DFT results

With PBEsol, we obtain for monoclinic ordered Mg0.5Zn0.5O (space group C2/m) ((001) in-plane biaxial strain of +3%, no out-of-plane cell relaxation) a direction-averaged hole mass m_h (harmonic mean) of 1.625 m_0, a strain energy of 19.62 meV atom⁻¹ and a half-trace of the in-plane stress tensor (compression negative) of 10.21 GPa.
Calculations on a nanosheet of ordered MoS0.5Se1.5 (isotropic in-plane strain of +0.8%) with GFN1-xTB (tight binding) yield a direction-averaged hole mass m_h (harmonic mean) of 1.729 m_0, a strain energy of 1.239 meV atom⁻¹ and an average in-plane stress (tensile positive) of 0.759 N/m.
Calculations on trigonal Ge2Sc2Te5 (space group P-3m1) with PBEsol yield a direction-averaged hole mass m_h (harmonic mean) of 0.777 m_0.
Calculations on YSc3InN5 (space group Cm) (-1% biaxial strain in the (010) plane) with PBEsol yield a direction-averaged hole mass m_h (harmonic mean) of 0.567 m_0, a strain energy of 3.429 meV atom⁻¹ and a half-trace of the in-plane stress tensor (compression negative) of -4.386 GPa.
Calculations on tetragonal KMgP (space group P4/nmm) with PBEsol+D3(BJ) yield a direction-averaged hole mass m_h (harmonic mean) of 0.714 m_0.
In the lab, CuBr (F-43m) shows a hole mass of 1.4 m_e (weighted average). Calculations on γ-CuBr (space group F-43m) with GFN1-xTB (tight binding) yield a direction-averaged hole mass m_h (harmonic mean) of 2.054 m_0.
Calculations on trigonal ordered In0.5Ga0.5Se (space group P3m1) ((0001) in-plane biaxial strain of +1.5%, no out-of-plane cell relaxation) with r2SCAN+D3(BJ) yield a direction-averaged hole mass m_h (harmonic mean) of 0.270 m_0, a strain energy of 3.647 meV atom⁻¹ and a half-trace of the in-plane stress tensor (compression negative) of 1.510 GPa.
Calculations on a nanosheet of ScBCO (in the InBCO lattice) with PBEsol yield a direction-averaged hole mass m_h (harmonic mean) of 0.395 m_0.
With mBJ, we obtain for perovskite MgGeO3 (space group Pnma) (+3% uniaxial strain along [001], other dimensions held) a direction-averaged hole mass m_h (harmonic mean) of 1.880 m_0.
With revPBE, we obtain for orthorhombic HfZr2O6 (space group Immm) (remark: doubtful) a direction-averaged hole mass m_h (harmonic mean) of 0.713 m_0.
With PBEsol, we obtain for orthorhombic ordered Hf0.25Ti0.75O2 (space group Cmmm) (-3% biaxial strain parallel to (100)) a direction-averaged hole mass m_h (harmonic mean) of 2.853 m_0, a strain energy of 39.72 meV atom⁻¹ and a half-trace of the in-plane stress tensor (compression negative) of -20.22 GPa.
With rSCAN, we obtain for a nanosheet of Bi2Sb4Te9 (isotropic in-plane strain of -2%) a direction-averaged hole mass m_h (harmonic mean) of 0.250 m_0.